Simulation summary

We ran r2SCAN on BiTaO4 [I41/a] and found that its static k value is 38. When BiTaO4 (phase not stated) is measured, the static permittivity is 43.5 (ceramic, at microwave frequency). When Nb3Pd [Cmmm, orthorhombic] is calculated with r2SCAN, the electron-phonon coupling constant λ is 0.617 and the electronic mean free path at T = 300 K is 4.689 nm. When Pt2Mo-type MoNi2 [Immm, orthorhombic] is calculated with LDA, the volume per atom is 12 Å³ per atom. When ScInY2N4 [Cm, monoclinic] is calculated with PBEsol on HSE06 bands with spin–orbit coupling, the electron mobility averaged over all directions at 300 K is 216.2 cm²/Vs and the hole mobility μh at 300 K (averaged over directions) is 52.67 cm²/Vs. We ran HISS on YPt5Te [P4/mmm, tetragonal] and found that its N(E) within ~0.2 eV of EF is 0.321 states/eV per atom. When GaAl4P5 [I-4, tetragonal] (biaxially strained by +1.6% in the (001) plane) is calculated with PBEsol, the calculated electronic band gap is 1.3 eV. When ReVB2 [Amm2] is calculated with r2SCAN+rVV10, the N(E) within ~0.2 eV of EF is 0.461 states/eV per atom and the avg. Fermi velocity vF is 5.029 10⁵ m/s. When TaNbV4 [F-43m, cubic] (in the unit cell of ZrNbV4) is calculated with r2SCAN (remark: without LO-TO splitting), the highest optical phonon frequency at Γ is 317 cm^-1. We ran HSE06 on TiRhPtIn [I-4m2, tetragonal] (in the unit cell of ScRhPtIn) and found that its calculated electronic band gap is 0.0 eV. We ran r2SCAN on Mn2Al2SiGe [Imma, orthorhombic] and found that its N(E) within ~0.4 eV of EF is 0.321 states/eV per atom, its spin polarization ratio near the Fermi energy is 29.96 %, its highest Γ-point phonon frequency of the simulation cell is 406.6 cm^-1, its largest atomic spin magnetic moment is 2.457 μ_B and its energy of mixing ΔE_mix (reference states: MnAlGe and MnAlSi, both in space group P4/nmm) is 4.308 meV/atom. When AgAl5 [P-62m] is calculated with PBEsol, the calculated electronic band gap is 0.0 eV. We ran PBEsol on NaInHfF6 [P312, trigonal] and found that its K0 is 22 GPa. When Cu2Al2SO3 [Cm, monoclinic] is calculated with r2SCAN, the lowest zone-centre optic mode frequency (negative when imaginary) is 83.82 cm^-1. When RbCsAuBi [Ama2, orthorhombic] is calculated with PBEsol (remark: without LO-TO splitting), the highest optical phonon frequency at Γ is 150 cm^-1. When Mg2Pd2Zn [Immm, orthorhombic] is calculated with PET-OMat-S (machine-learned potential), the lowest zone-centre optic mode frequency (negative when imaginary) is 57.89 cm^-1. We ran HSE06 on InBi [P4/nmm, tetragonal] (biaxially strained by +2.4% in the (001) plane) and found that its lowest zone-centre optic mode frequency (negative when imaginary) is 40.38 cm^-1. We ran r2SCAN on Si4GeSn3 [Cm, monoclinic] and found that its N(E) within ~0.2 eV of EF is 0.014 states/eV per atom. When Ta3NbPt [Cm, monoclinic] is calculated with optB88-vdW, the N(E) within ~0.4 eV of EF is 0.859 states/eV per atom. We ran r2SCAN on ZrPS [P4/nmm, tetragonal] and found that its formation energy is -1.4 eV/atom. When Ag2ZnSnTe4 [I-4] (+1.5% biaxial strain in the (001) plane) is calculated with PET-OMat-S (machine-learned potential), the strain energy is 1.881 meV/atom and the mean biaxial stress (tension positive) is 0.592 GPa. We ran r2SCAN+rVV10 on IrPt2Al2 [P-3m1] and found that its volume per atom is 15 Å³ per atom. When Si5C3Sn2 [Imm2, orthorhombic] is calculated with HSE06, the calculated electronic band gap is 0.0 eV. We ran PBEsol on SnGeO3 [R3m] (on the lattice of ZnGeO3) and found that its calculated electronic band gap is 0.2 eV. When CdZn3TeS3 [Amm2, orthorhombic] is calculated with Stillinger-Weber (force field), the K0 is 82 GPa. We ran PBEsol on Ag2HgBr2I2 [P1, triclinic] (biaxially strained by +1.5% in the (010) plane) and found that its strain energy is 0.743 meV/atom and its mean biaxial stress (tension positive) is 0.233 GPa. When YHfAg [P21/m] is calculated with r2SCAN+SOC, the N(E) within ~0.4 eV of EF is 0.778 states/eV per atom. We ran PET-MAD-S 1.6 (machine-learned potential) on Ti3GeO8 [C222, orthorhombic] and found that its energy of mixing ΔE_mix (reference states: TiO2 and GeO2, both in space group I41/amd) is 14.09 meV/atom. When Ga3NSb2 [I-4m2, tetragonal] is calculated with PET-OMAD-S (machine-learned potential), the volume per atom is 22 Å³ per atom. When CaCo2SiSn [I4mm] is calculated with HSE06 (remark: without LO-TO splitting), the highest optical phonon frequency at Γ is 407 cm^-1. We ran GFN1-xTB (tight binding) on Zr3SSe5 [P3m1] (remark: doubtful: it relaxed to a cell whose proportions differ from the given one's by over 8%) and found that its lowest zone-centre optic mode frequency (negative when imaginary) is 18.60 cm^-1. We ran HSE06 on RbNaIn2Br4 [P2/m, monoclinic] (in the unit cell of KNaIn2Br4) and found that its calculated Eg^dir is 2.986 eV. We ran EAM (force field) on chi-WCo3 (biaxially strained by -3% in the (10-10) plane) and found that its strain energy is -47.18 meV/atom and its mean biaxial stress (tension positive) is 3.303 GPa.